DFT results

DFT (r2SCAN) run on cubic AlSc (space group Pm-3m), Ru_Sc, chemical-potential range limited by precipitation of the pure elements or by vacancies forming spontaneously, without other compounds as competing phases (remark: not checked against measurements; may not be converged with the cell's size) finished: heat of solution of bulk ruthenium at the Sc-rich limit = 0.44 eV, heat of solution of bulk ruthenium at the Al-rich limit = -0.55 eV
rev-vdW-DF2//r2SCAN+rVV10 run on MgF2(110), reaction Mg(CH3CN)* + 2 F* → Mg vacancy + MgF2(CH3CN)(g) at a top Mg atom (originally bonded to 5 F), 1.58 nm² cell (remark: not checked against measurements) finished: desorption energy of the volatile etch product = 5.55 eV
DFT (r2SCAN) run on amorphous Ga-Zn oxide (Ga:Zn = 1:1), O atom (bonded to 1 Ga and 3 Zn; 3.20 Å from the defect) at an O vacancy holding one H (charge +1; as H on metal; the missing O was bonded to 2 Ga and 1 Zn; nearest metals Ga at 1.8 Å, Zn at 2.0 Å, Ga at 3.1 Å, Ga at 3.5 Å and Zn at 3.6 Å) (remark: such values missed their lab check; a learned potential made the glass; the sign means little, as η is near 1) finished: ¹⁷O NMR quadrupolar coupling parameter C_Q = 3.81 MHz, electric field gradient asymmetry parameter = 0.94
HSE06 at r2SCAN's lattice run on hexagonal gallium mononitride, Mn_Ga-P_N, defect charge +1, Cs symmetry, near-C3v geometry finished: P-Mn bond distance at the defect site = 2.210 angstrom
r2SCAN+rVV10//rev-vdW-DF2 run on reaction Si3H8* → SiH3SiH2SiH2* + H* on Si-terminated NbSi2(10-12) precovered with 7.8 CH3 per nm², supercell area of 1.53 nm² (remark: the same calculation in rev-vdW-DF2 missed its lab check on clean surfaces' barriers; the surface itself rearranges; may include a further rebuilding of the surface; getting through the layer probably has a higher barrier; the top lies below the separated reactants or products) finished: apparent activation barrier, referenced to the gas-phase reactant = -0.41 eV
detailed balance with unit sticking on r2SCAN+rVV10//rev-vdW-DF2 run on AlF3* on Al-terminated NiAl(100) (remark: the same calculation in rev-vdW-DF2 missed its lab check on binding energies) finished: common logarithm of the desorption rate coefficient k_des in s⁻¹ at 200 °C = -15.8, common logarithm of the desorption rate coefficient k_des in s⁻¹ at 300 °C = -10.1, common logarithm of the desorption rate coefficient k_des in s⁻¹ at 400 °C = -6.2
HSE06+D3(BJ) run on H_i near the a-SiO2/1L-MoS2 interface, 0.4 Å into the monolayer MoS2 from interface 1, bonded to 1 O at charge +1, bonded to 1 H at charge -1, Fermi level at the VBM of monolayer MoS2, against H2 molecules (remark: one site in one model; the defect moves or rebonds away from this site; its depth differs with its charge; not checked against measurements) finished: E^f (q = -1) = 3.01 eV
HSE06 + one-dimensional multiphonon theory run on zinc-blende gallium monoarsenide, B_Ga-V_As, spin state with total moment 0 μB for defect charge +1 and 1 μB for defect charge 0, metastable form of the defect at charge 0 (remark: from an extrapolated curve; other routes probably dominate; such values missed their lab check badly, and real capture can be far faster) finished: direct NMP hole capture cross section, 300 K, charge state 0 = 1.5e-22 cm², direct NMP hole capture cross section, 450 K, charge state 0 = 8.7e-21 cm², direct multiphonon hole capture coefficient at 300 K for the defect in charge state 0 = 2.3e-15 cm³/s, Ea(σp) near 300 K, q = 0 before capture = 0.26 eV